DFT-PBEsol predicts that ZrO$_2$ (polar orthorhombic, No. 29) doped with Sc on 3.12% of cation sites and H on 1.56% of anion sites (stress-free, one quasi-random Zr31ScO63H cell, uniform polarization reversal with the polar and spacer layers swapping roles) (remark: the same calculation in r2SCAN+rVV10 missed its lab check; another path to the same state is lower; real films switch at far lower fields) has a theoretical intrinsic coercivity from the steepest slope of the polarization-reversal path, forward of 17.6 MV/cm and an intrinsic coercive field from max. dE/dP along the path, backward switching of 15.1 MV/cm.
DFT-r2SCAN gives polar o-HfO$_2$ with 12.5% of the cations replaced by Sc and 3.12% of the O sites left vacant as compensation ((111) film at 0% biaxial strain, one quasi-random Hf28Sc4O62 cell, uniform polarization reversal with oxygen crossing the cation planes, through Pbcm) (remark: the same calculation in r2SCAN+rVV10 missed its lab check; real films switch at far lower fields) a theoretical intrinsic coercivity from the steepest slope of the polarization-reversal path, forward of 16.3 MV/cm and an intrinsic coercive field from max. dE/dP along the path, backward switching of 16.5 MV/cm.
DFT-PBEsol gives wurtzite GaN with Be on 16.7% of the cation sites and Zr on 16.7% of the cation sites (stress-free, one quasi-random Ga32Be8Zr8N48 cell, uniform polarization reversal through the layered hexagonal structure) (remark: the same calculation in r2SCAN+rVV10 missed its lab check; real films switch at far lower fields) a theoretical intrinsic coercivity from the steepest slope of the polarization-reversal path, forward of 23.9 MV/cm and an intrinsic coercive field from max. dE/dP along the path, backward switching of 23.3 MV/cm.
r²SCAN+rVV10 predicts that columnar-ordered Y-substituted wurtzite AlN (Y on 16.7% of cation sites, filled columns parallel to the c axis) (stress-free, Al40Y8N48 cell, uniform polarization reversal through the layered hexagonal structure) (remark: this method missed its lab check; real films switch at far lower fields) has a theoretical intrinsic coercivity from the steepest slope of the polarization-reversal path, forward of 33.2 MV/cm and an intrinsic coercive field from max. dE/dP along the path, backward switching of 33.2 MV/cm.